First-principles data

* W$_{2}$TaB$_{4}$ (#71): DFT-PBEsol theoretical energy band gap 0.00 eV
* In$_{4}$ZnP$_{4}$Se (#160), +2.4% biaxial strain parallel to (0001): DFT-HSE06 (remark: doubtful: the k-mesh, or the interpolation on it, may be too coarse) theoretical energy band gap 1.17 eV
* Ge$_{5}$Si$_{7}$C$_{4}$ (#6), at a pressure of 10 GPa: rev-vdW-DF2 electronic density of states near the Fermi level (within about 0.4 eV) 0.106 states/eV per atom
* orthorhombic SrCu2SiTe4 (I222): DFT-r2SCAN ρ 5.265 g/cm^3, average nearest-neighbor distance 2.624 Å, lattice parameter a 7.024 Å, b-axis length 7.914 Å, c-axis length 8.547 Å, average distance from the Sr site to its 8 nearest neighbors 3.520 Å
* rutile tin dioxide: GLLB-SC hole effective mass (harmonic mean over directions) 1.818 m₀
* VTaMgO$_{6}$ (#8): LDA+U cell volume per atom 11.3 A^3/atom
* NbRb$_{3}$SeTe$_{3}$ (#160): DFT-HSE06 cell volume per atom 42.8 A^3/atom
* CdTl$_{2}$ZnF$_{6}$ (#123), at a pressure of 3 GPa: DFT-HSE06 lattice parameter a 4.290 Å, c-axis length 8.446 Å, ρ 7.485 g/cm^3, average nearest-neighbor distance 2.245 Å
* Co$_{6}$IrCu$_{2}$Ru$_{6}$ (#8), ε_[001] = +1.6%, uniaxial: DFT-PBEsol (remark: not the ground state; doubtful: two programs disagree under PBEsol) magnetic moment 0.47 μB per atom
* Co$_{3}$RuNb$_{2}$ (#166), biaxially strained by +3% in the (0001) plane, cell otherwise fixed: rVV10 electronic density of states near the Fermi level (within about 0.2 eV) 1.659 states/eV per atom
* InHg$_{2}$AgSe$_{2}$S$_{2}$ (#7): PET-OMat-S (machine-learned potential) ΔE$_{f}$ -0.30 eV/atom
* baddeleyite-type titanium dioxide (#14), +3% uniaxial deformation along [010], cell otherwise fixed: DFT-r2SCAN conduction-band effective mass 1.78 m₀ [observed: unstrained TiO2 (anatase, I41/amd): electron mass = 1 m_e (smallest effective mass, slightly oxygen-deficient)]
* Heusler Co2MnGa (Fm-3m): DFT-PBEsol magnetic moment 1.02 μB per atom [observed: saturation moment per atom = 1.01 μB (L21, spontaneous magnetisation at 4.2 or 5 K)]
* Al$_{2}$Mo$_{5}$ (#166), at the lattice parameters of Fe$_{5}$Al$_{2}$: DFT-r2SCAN theoretical energy band gap 0.00 eV
* NiErAs (#216): DFT-HSE06 softest optical mode frequency at q = 0 (negative if unstable) 177.9 cm⁻¹
* SrZrTeO6 (P312): TPSS conduction-band effective mass 0.59 m₀